Calculated properties

Calculations on an isolated pair of neutral B and Cu atoms (lowest electronic state found, positive if the Cu end is positive) with scalar-relativistic r2SCAN yield a dipole moment at R = 0.35 Å of -2.04 D, a dipole moment at R = 0.4 Å of -2.44 D, a dipole moment at R = 0.45 Å of -2.80 D, a dipole moment at R = 0.5 Å of -2.69 D, a dipole moment at R = 0.6 Å of 0.01 D and a dipole moment at R = 0.7 Å of -0.03 D.
With ωB97X-D3(BJ), we obtain for gaseous RuH(PhEt)(NH2) (PhEt: ethylbenzene) a μ of 2.90 D.
Calculations on gaseous MoO(N(CH3)2)F3 with ωB97X-D3(BJ) yield a μ of 6.05 D.
With PBE0-D3(BJ), we obtain for gaseous Ge(NH2)2 a molecular dipole moment of 1.29 D, an energy of the highest-lying occupied molecular orbital of -7.00 eV, a computed HOMO–LUMO gap of 6.24 eV, a zero-point vibrational energy of 132.8 kJ/mol, a molar entropy under standard conditions of pressure, 298 K of 295 J/(mol K) and a harmonic frequency of the mode with the highest IR intensity of 308 cm-1.
With scalar-relativistic r2SCAN, we obtain for an isolated pair of neutral K and Zn atoms (lowest electronic state found, positive if the Zn end is positive) a dipole moment at R = 0.5 Å of -0.04 D, a dipole moment at R = 0.6 Å of -1.47 D, a dipole moment at R = 0.7 Å of -3.02 D, a dipole moment at R = 0.8 Å of -3.83 D, a dipole moment at R = 0.9 Å of -4.55 D and a dipole moment at R = 1 Å of -5.22 D.
With scalar-relativistic r2SCAN, we obtain for a neutral Si atom interacting with a neutral Sr atom in vacuum (positive sign corresponds to δ+ on Sr, lowest electronic state obtained) a dipole moment at R = 1.1 Å of 4.34 D, a dipole moment at R = 1.2 Å of 4.70 D, a dipole moment at R = 1.3 Å of 5.19 D, a dipole moment at R = 1.4 Å of 5.71 D, a dipole moment at R = 1.5 Å of 6.19 D and a dipole moment at R = 1.6 Å of 6.62 D.
Calculations on gaseous ZrF3Cl with PBE0-D3(BJ) yield a molecular dipole moment of 0.15 D, an energy of the highest-lying occupied molecular orbital of -9.97 eV, a computed HOMO–LUMO gap of 8.23 eV, a zero-point vibrational energy of 19.3 kJ/mol, a molar entropy under standard conditions of pressure, 298 K of 345 J/(mol K) and a harmonic frequency of the mode with the highest IR intensity of 683 cm-1.
Calculations on gaseous [Bi(OSiMe3)3]2 with PBE0-D3(BJ) yield a molecular dipole moment of 0.03 D, an energy of the highest-lying occupied molecular orbital of -7.37 eV, a computed HOMO–LUMO gap of 6.51 eV, a zero-point vibrational energy of 1815.8 kJ/mol, a molar entropy under standard conditions of pressure, 298 K of 1297 J/(mol K) and a harmonic frequency of the mode with the highest IR intensity of 923 cm-1.